Computed values

1. Cd<sub>3</sub>SnSe<sub>4</sub> [I-42m, #121], -2% uniaxial strain along [100]: r2SCAN strain energy 0.590 meV atom⁻¹, uniaxial normal stress (compression negative) -0.291 GPa
2. CaMnF<sub>6</sub> [R-3, #148], -1.5% uniaxial strain along [0001]: SevenNet-l3i5 (machine-learned potential) strain energy 0.299 meV atom⁻¹, uniaxial normal stress (compression negative) -0.380 GPa
3. SnGe7C2 [I-4m2], +2% biaxial strain in the (100) plane: PBEsol strain energy 7.833 meV atom⁻¹, average in-plane stress (tensile positive) 2.159 GPa
4. GaB<sub>2</sub>N<sub>2</sub>P [I-4m2, #119], -1.5% biaxial strain in the (110) plane, other dimensions held: SevenNet-0 (machine-learned potential) (remark: doubtful: it relaxed to a cell whose proportions differ from the given one's by over 8%) strain energy 5.133 meV atom⁻¹, average in-plane stress (tensile positive) -5.879 GPa
5. ordered Sn<sub>0.5</sub>Ge<sub>0.5</sub> [P3m1, #156], +1.5% biaxial strain in the (11-20) plane, other dimensions held: HISS strain energy 6.412 meV atom⁻¹, average in-plane stress (tensile positive) 2.372 GPa
6. tetragonal PbTiO3 [P4mm], +3% biaxial strain in the (100) plane, other dimensions held: r2SCAN strain energy 13.05 meV atom⁻¹, average in-plane stress (tensile positive) 4.804 GPa
7. ordered Sn<sub>0.25</sub>Si<sub>0.75</sub> [Imm2, #44], +0.8% uniaxial strain along [001]: mBEEF strain energy 0.617 meV atom⁻¹, uniaxial normal stress (compression negative) 1.031 GPa
8. Ti<sub>3</sub>InN [Pm-3m, #221], +3% uniaxial strain along [001]: MACE-MPA-0 (machine-learned potential) strain energy 5.887 meV atom⁻¹, uniaxial normal stress (compression negative) 4.234 GPa